DFT results

| Formula | System | Functional | Remark | Length of the new Mo-H bond in the product [Å] |
|---|---|---|---|---|
| amorphous Al2O3 with 7.2 OH per nm², carrying the product of O-H* + MoO2Br2 → O-MoO2Br* + HBr | reaction MoO2Br* + H2 → MoHO2* + HBr, 1.11 nm² cell | r2SCAN+rVV10 | one patch of a glass that a learned potential made; the slab has a lower form | 1.72 |
| amorphous MoO3 with 4.1 OH per nm² (a model of molybdenum's native oxide), carrying the product of Mo(MeCp)(CO)2(NO) → Mo(MeCp)(CO)(NO)* + CO | reaction Mo(MeCp)(CO)(NO)* + H2 → MoH(CO)(NO)* + MeCpH, 1.46 nm² cell | r2SCAN+rVV10 | its electronic state is in doubt; one patch of a glass that a learned potential made; the precursor's own reaction is doubtful | 1.71 |
| β-Si3N4(0001) with 6.0 OH and 6.0 NH per nm², carrying the product of O-H* + Mo(C6H6)2 → O-Mo(C6H6)(C6H6·H)* | reaction Mo(C6H6)(C6H6·H)* + H2 → MoH(C6H6)* + C6H6·H2, 1.50 nm² cell | r2SCAN+rVV10 | the slab has a lower form | 1.71 |
| amorphous Ta2O5 with 4.7 OH per nm², carrying the product of O-H* + Mo(NMe2)4 → O-Mo(NMe2)3* + HNMe2 (with further changes of bonds) | reaction Mo(NMe2)2(NMe2·H)* + H2 → MoH(NMe2)(NMe2·H)* + HNMe2, 1.27 nm² cell | r2SCAN+rVV10 | one patch of a glass that a learned potential made; the precursor's own reaction is doubtful; the slab has a lower form | 1.74 |